Simulation summary

clean 2×1-reconstructed Si(001) surface with one Ga atom at the nearest like surface site to which the reaction site is not bonded, reaction SiH2Cl2(g) → SiHCl2* + H* (dissociative adsorption) at the two atoms of one dimer (bare Si and bare Si), 2.36 nm² cell by transition-state theory on rev-vdW-DF2//r2SCAN+rVV10 (remark: r2SCAN+rVV10 missed its lab check on barriers) => lg(k/s⁻¹), adsorbed state → TS, at 800 °C 9.9, lg(k/s⁻¹), adsorbed state → TS, at 1000 °C 10.2